According to r2SCAN+rVV10, a neutral Se atom on Ge's site in Ge(110) surface covered with adsorbed hydrogen (1.36 nm² cell) (remark: this method missed its lab check; the dopant has lost some of that site's bonds) has an E_seg (layer 6 → top layer), negative if favorable of -0.76 eV and a surface segregation energy from the sixth layer, with the H at the top-layer site going to ½ H2 gas (negative if favored) of -1.24 eV.

According to RPBE//r2SCAN+rVV10, a neutral Be atom on Al's site in clean AlAs (110) (1.36 nm² cell) (remark: r2SCAN+rVV10 missed its lab check; may include the trapping of the dopant's carrier) has an E_seg (layer 6 → top layer), negative if favorable of -0.13 eV, a total-energy difference E_2nd layer − E_6th layer of 0.11 eV, an E_seg (layer 6 → layer 3), negative if favorable of 0.02 eV and a segregation energy from the sixth to the fourth atomic layer, negative if favourable of 0.00 eV.

According to r2SCAN+rVV10, a neutral Te atom on As's site in clean AlAs(110) (1.36 nm² cell) (remark: this method missed its lab check) has an E_seg (layer 6 → top layer), negative if favorable of -1.01 eV, a total-energy difference E_2nd layer − E_6th layer of -0.37 eV, an E_seg (layer 6 → layer 3), negative if favorable of -0.40 eV and a segregation energy from the sixth to the fourth atomic layer, negative if favourable of -0.24 eV.

According to HSE06-D3(BJ)//r2SCAN+rVV10, a neutral Zn atom on Al's site in clean AlSb(110) (1.61 nm² cell) (remark: r2SCAN+rVV10 missed its lab check; its electronic state is in doubt) has an E_seg (layer 6 → top layer), negative if favorable of -0.60 eV, a total-energy difference E_2nd layer − E_6th layer of 0.01 eV, an E_seg (layer 6 → layer 3), negative if favorable of -0.05 eV and a segregation energy from the sixth to the fourth atomic layer, negative if favourable of -0.02 eV.

At the RPBE//r2SCAN+rVV10 level, a neutral Mg atom on In's site in clean InP(110) (1.47 nm² cell) (remark: r2SCAN+rVV10 missed its lab check) shows an E_seg (layer 6 → top layer), negative if favorable of 0.15 eV, a total-energy difference E_2nd layer − E_6th layer of 0.06 eV, an E_seg (layer 6 → layer 3), negative if favorable of 0.02 eV and a segregation energy from the sixth to the fourth atomic layer, negative if favourable of 0.00 eV.

At the r2SCAN+rVV10 level, a neutral N atom on Sb's site in clean InSb (110) (1.80 nm² cell) (remark: this method missed its lab check) shows an E_seg (layer 6 → top layer), negative if favorable of -0.19 eV, a total-energy difference E_2nd layer − E_6th layer of -0.36 eV, an E_seg (layer 6 → layer 3), negative if favorable of 0.08 eV and a segregation energy from the sixth to the fourth atomic layer, negative if favourable of -0.06 eV.

At the RPBE//r2SCAN+rVV10 level, a neutral As atom on Sb's site in clean AlSb(110) (1.61 nm² cell) (remark: r2SCAN+rVV10 missed its lab check) shows an E_seg (layer 6 → top layer), negative if favorable of 0.13 eV, a total-energy difference E_2nd layer − E_6th layer of -0.03 eV, an E_seg (layer 6 → layer 3), negative if favorable of 0.06 eV and a segregation energy from the sixth to the fourth atomic layer, negative if favourable of -0.01 eV.

At the r2SCAN+rVV10 level, a neutral Cd atom on In's site in clean InAs (110) (1.57 nm² cell) (remark: this method missed its lab check) shows an E_seg (layer 6 → top layer), negative if favorable of -0.20 eV, a total-energy difference E_2nd layer − E_6th layer of 0.01 eV, an E_seg (layer 6 → layer 3), negative if favorable of -0.01 eV and a segregation energy from the sixth to the fourth atomic layer, negative if favourable of -0.01 eV.

According to rev-vdW-DF2//r2SCAN+rVV10, a neutral O atom on As's site in clean GaAs (110) (1.35 nm² cell) (remark: r2SCAN+rVV10 missed its lab check; includes a rearrangement of the surface) has an E_seg (layer 6 → top layer), negative if favorable of -0.94 eV, an E_seg (layer 6 → layer 3), negative if favorable of 0.00 eV and a segregation energy from the sixth to the fourth atomic layer, negative if favourable of -0.09 eV.

At the rev-vdW-DF2//r2SCAN+rVV10 level, a neutral Ga atom on Ge's site in Ge(110) surface covered with adsorbed chlorine (1.36 nm² cell) (remark: r2SCAN+rVV10 missed its lab check; includes the strain of a crowded layer) shows an E_seg (layer 6 → top layer), negative if favorable of -0.23 eV, a total-energy difference E_2nd layer − E_6th layer of -0.14 eV, an E_seg (layer 6 → layer 3), negative if favorable of -0.16 eV, a segregation energy from the sixth to the fourth atomic layer, negative if favourable of -0.19 eV and a surface segregation energy from the sixth layer, with the Cl at the top-layer site going to ½ Cl2 gas (negative if favored) of 0.98 eV.

According to r2SCAN+rVV10, a neutral As atom on N's site in clean GaN(10-10) (1.32 nm² cell) (remark: this method missed its lab check) has an E_seg (layer 6 → top layer), negative if favorable of -3.10 eV, a total-energy difference E_2nd layer − E_6th layer of -0.91 eV, an E_seg (layer 6 → layer 3), negative if favorable of -0.38 eV and a segregation energy from the sixth to the fourth atomic layer, negative if favourable of -0.09 eV.

According to RPBE//r2SCAN+rVV10, a neutral Bi atom on Sb's site in clean GaSb (110) (1.58 nm² cell) (remark: r2SCAN+rVV10 missed its lab check) has an E_seg (layer 6 → top layer), negative if favorable of -0.31 eV, a total-energy difference E_2nd layer − E_6th layer of -0.04 eV, an E_seg (layer 6 → layer 3), negative if favorable of -0.05 eV and a segregation energy from the sixth to the fourth atomic layer, negative if favourable of -0.01 eV.